Computed values

formula, method, remark, base-10 logarithm of the forward reaction rate constant in s⁻¹ at 200 °C, base-10 logarithm of the forward reaction rate constant in s⁻¹ at 300 °C, base-10 logarithm of the forward reaction rate constant in s⁻¹ at 400 °C, log10 of the backward rate constant in site⁻¹ s⁻¹ at 300 °C and unit coverages, common logarithm of the reaction probability per molecule striking the surface from the gas at 300 °C
reaction Ru(MeCp)2* → Ru(cyclo[C(CH2)CHCHCHCH])(MeCp)* + H* on Ru(0001), harmonic transition-state theory on r2SCAN+rVV10//rev-vdW-DF2, the same calculation in rev-vdW-DF2 missed its lab check on barriers, 10.1, 10.7, 11.1, -8.5, 0.0